First-principles data

With Eliashberg theory (on r²SCAN's linear response, with PBEsol's spin-orbit correction), we obtain for Hf₄Zr₂Mo₂ON in I4/mmm (spin-orbit: if heavy) a r2SCAN superconducting transition temperature from isotropic Eliashberg theory including any spin-orbit correction of 15.2 K, an anisotropic Migdal–Eliashberg critical temperature T_c (r²SCAN, SOC-corrected where applicable) of 16.0 K, a λ of 1.69, an electron-phonon-coupling-weighted log-average phonon energy of 10.1 meV, a Sommerfeld coefficient γ (r2SCAN, SOC-corrected where applicable) of 59.49 mJ/(mol K²) and a clean-limit London penetration depth (r2SCAN, with any spin-orbit correction) of 72 nm.
With Eliashberg theory (on r²SCAN's linear response, with PBEsol's spin-orbit correction), we obtain for LiPtSb in P6₃/mmc (spin-orbit: if heavy) a r2SCAN superconducting transition temperature from isotropic Eliashberg theory including any spin-orbit correction of 3.0 K, an anisotropic Migdal–Eliashberg critical temperature T_c (r²SCAN, SOC-corrected where applicable) of 3.5 K, a λ of 0.79, an electron-phonon-coupling-weighted log-average phonon energy of 7.8 meV, a Sommerfeld coefficient γ (r2SCAN, SOC-corrected where applicable) of 3.83 mJ/(mol K²) and a clean-limit London penetration depth (r2SCAN, with any spin-orbit correction) of 46 nm.
Calculations on Co₂Ni₂ZnSi₅ in P3̄m1 (spin-orbit: if heavy) with isotropic Eliashberg theory in r²SCAN yield a r2SCAN superconducting transition temperature from isotropic Eliashberg theory including any spin-orbit correction of 0.0 K.
With isotropic Eliashberg theory in r²SCAN, we obtain for C15 LaMg2 in Fd-3m (spin-orbit: if heavy) a r2SCAN superconducting transition temperature from isotropic Eliashberg theory including any spin-orbit correction of 1.1 K.
With isotropic Eliashberg theory in r²SCAN, we obtain for β-LiAl (spin-orbit: if heavy) a r2SCAN superconducting transition temperature from isotropic Eliashberg theory including any spin-orbit correction of 0.0 K.
With Eliashberg theory (on r²SCAN's linear response, with PBEsol's spin-orbit correction), we obtain for Th₄GeSi in I422 (spin-orbit: if heavy) a r2SCAN superconducting transition temperature from isotropic Eliashberg theory including any spin-orbit correction of 0.0 K, an anisotropic Migdal–Eliashberg critical temperature T_c (r²SCAN, SOC-corrected where applicable) of 0.0 K, an EPC constant λ (r2SCAN, SOC-corrected where applicable) of 0.36, an α²F-weighted log-average phonon energy from r2SCAN, including any correction for SOC of 10.5 meV, a Sommerfeld coefficient γ (r2SCAN, SOC-corrected where applicable) of 12.15 mJ/(mol K²) and a λ_ep⟨(ħω)²⟩ of 64 meV².
Calculations on CoNi4Zn2Si8 in I4/m (spin-orbit: if heavy) with isotropic Eliashberg theory in r²SCAN yield a r2SCAN superconducting transition temperature from isotropic Eliashberg theory including any spin-orbit correction of 1.2 K.
Calculations on Ti2NbC2N in Immm (spin-orbit: if heavy) with isotropic Eliashberg theory in r²SCAN yield a r2SCAN superconducting transition temperature from isotropic Eliashberg theory including any spin-orbit correction of 2.9 K.
Calculations on PdGa₂ in Fm3̄m (spin-orbit: if heavy) with isotropic Eliashberg theory in r²SCAN yield a r2SCAN superconducting transition temperature from isotropic Eliashberg theory including any spin-orbit correction of 3.4 K.
With Eliashberg theory (on r²SCAN's linear response, with PBEsol's spin-orbit correction), we obtain for ThSn₄ in P4/mmm (spin-orbit: if heavy) a r2SCAN superconducting transition temperature from isotropic Eliashberg theory including any spin-orbit correction of 4.2 K, an anisotropic Migdal–Eliashberg critical temperature T_c (r²SCAN, SOC-corrected where applicable) of 4.5 K, an EPC constant λ (r2SCAN, SOC-corrected where applicable) of 0.90, an α²F-weighted log-average phonon energy from r2SCAN, including any correction for SOC of 7.7 meV, a Sommerfeld coefficient γ (r2SCAN, SOC-corrected where applicable) of 13.84 mJ/(mol K²) and a clean-limit London penetration depth (r2SCAN, with any spin-orbit correction) of 56 nm.
With isotropic Eliashberg theory in r²SCAN, we obtain for LiTiNbPd in P4/nmm (spin-orbit: if heavy) a r2SCAN superconducting transition temperature from isotropic Eliashberg theory including any spin-orbit correction of 1.9 K.
Calculations on GaV₄N₃ in P6₃/mmc (spin-orbit: if heavy) with isotropic Eliashberg theory in r²SCAN yield a r2SCAN superconducting transition temperature from isotropic Eliashberg theory including any spin-orbit correction of 3.4 K.
With isotropic Eliashberg theory in r²SCAN, we obtain for rocksalt NbC (spin-orbit: if heavy) a r2SCAN superconducting transition temperature from isotropic Eliashberg theory including any spin-orbit correction of 16.3 K.
Calculations on Sc₄GeS₃ in Pmmm (spin-orbit: if heavy) with isotropic Eliashberg theory in r²SCAN yield a r2SCAN superconducting transition temperature from isotropic Eliashberg theory including any spin-orbit correction of 0.3 K.
Calculations on Ba₂Ni₂Cu in Cmce with isotropic Eliashberg theory in r²SCAN yield a r2SCAN superconducting transition temperature from isotropic Eliashberg theory including any spin-orbit correction of 0.2 K.
With isotropic Eliashberg theory in r²SCAN, we obtain for BaCu in P6₃/mmc (spin-orbit: if heavy) a r2SCAN superconducting transition temperature from isotropic Eliashberg theory including any spin-orbit correction of 0.0 K.
Calculations on ReB2-type WB₂ (spin-orbit: if heavy) with Eliashberg theory (on r²SCAN's linear response, with PBEsol's spin-orbit correction) yield a r2SCAN superconducting transition temperature from isotropic Eliashberg theory including any spin-orbit correction of 0.0 K, an anisotropic Migdal–Eliashberg critical temperature T_c (r²SCAN, SOC-corrected where applicable) of 0.0 K, a λ of 0.14, an electron-phonon-coupling-weighted log-average phonon energy of 33.0 meV, a Sommerfeld coefficient γ (r2SCAN, SOC-corrected where applicable) of 0.90 mJ/(mol K²) and a r2SCAN λ⟨ω²⟩ with spin-orbit correction where applied of 384 meV².
Calculations on Zr₂BSe in R3̄m (spin-orbit: if heavy) with isotropic Eliashberg theory in r²SCAN yield a r2SCAN superconducting transition temperature from isotropic Eliashberg theory including any spin-orbit correction of 0.2 K.
Calculations on ScAsS in P3m1 (spin-orbit: if heavy) with isotropic Eliashberg theory in r²SCAN yield a r2SCAN superconducting transition temperature from isotropic Eliashberg theory including any spin-orbit correction of 0.9 K.
With isotropic Eliashberg theory in r²SCAN, we obtain for Pd4Cu2AgH3 in I4mm (spin-orbit: if heavy) a r2SCAN superconducting transition temperature from isotropic Eliashberg theory including any spin-orbit correction of 0.8 K.
With Eliashberg theory (on r²SCAN's linear response, with PBEsol's spin-orbit correction), we obtain for Hf2Nb3Cu2 in I4/mmm (spin-orbit: if heavy) a r2SCAN superconducting transition temperature from isotropic Eliashberg theory including any spin-orbit correction of 7.0 K, an anisotropic Migdal–Eliashberg critical temperature T_c (r²SCAN, SOC-corrected where applicable) of 7.7 K, a λ of 0.89, an α²F-weighted log-average phonon energy from r2SCAN, including any correction for SOC of 13.2 meV, a Sommerfeld coefficient γ (r2SCAN, SOC-corrected where applicable) of 24.36 mJ/(mol K²) and a clean-limit London penetration depth (r2SCAN, with any spin-orbit correction) of 55 nm.
With isotropic Eliashberg theory in r²SCAN, we obtain for Li₂Pd₂H₅ in P4/mmm (spin-orbit: if heavy) a r2SCAN superconducting transition temperature from isotropic Eliashberg theory including any spin-orbit correction of 4.4 K.
With Eliashberg theory (on r²SCAN's linear response, with PBEsol's spin-orbit correction), we obtain for Ac₄OsCI₂ in P3̄m1 (spin-orbit: if heavy) a r2SCAN superconducting transition temperature from isotropic Eliashberg theory including any spin-orbit correction of 0.5 K, an anisotropic Migdal–Eliashberg critical temperature T_c (r²SCAN, SOC-corrected where applicable) of 0.9 K, an EPC constant λ (r2SCAN, SOC-corrected where applicable) of 0.47, an α²F-weighted log-average phonon energy from r2SCAN, including any correction for SOC of 10.3 meV, a Sommerfeld coefficient γ (r2SCAN, SOC-corrected where applicable) of 11.03 mJ/(mol K²) and a clean-limit London penetration depth (r2SCAN, with any spin-orbit correction) of 91 nm.
With Eliashberg theory (on r²SCAN's linear response, with PBEsol's spin-orbit correction), we obtain for TaNbPo₆ in Amm2 (spin-orbit: if heavy) a r2SCAN superconducting transition temperature from isotropic Eliashberg theory including any spin-orbit correction of 1.5 K, an anisotropic Migdal–Eliashberg critical temperature T_c (r²SCAN, SOC-corrected where applicable) of 1.7 K, an EPC constant λ (r2SCAN, SOC-corrected where applicable) of 0.59, an α²F-weighted log-average phonon energy from r2SCAN, including any correction for SOC of 9.4 meV, a Sommerfeld coefficient γ (r2SCAN, SOC-corrected where applicable) of 19.48 mJ/(mol K²) and a clean-limit London penetration depth (r2SCAN, with any spin-orbit correction) of 112 nm.